Simulation summary

initially clean Al(111) with 4.8 Cl atoms added per nm², recoil ejection of AlCl from the surface, kick along the outward normal to the group fragment of 1 Al and 1 Cl as a whole with ligands that it shared with its neighbours, which has 9 Al-Al and 1 Cl-Al bonds to the surface and whose Al lies 5.60 Å below the highest atom, 0.83 nm² cell at 0 K by r2SCAN molecular dynamics (remark: not checked against measurements) → estimated kinetic energy of outward center-of-mass motion of escaped Al2Cl4 for a recoil of 5.005 eV 0.06 eV, estimated kinetic energy of outward center-of-mass motion of escaped Al2Cl4 for a recoil of 6.723 eV 0.89 eV, estimated kinetic energy of outward center-of-mass motion of escaped Al2Cl4 for a recoil of 7.427 eV 1.13 eV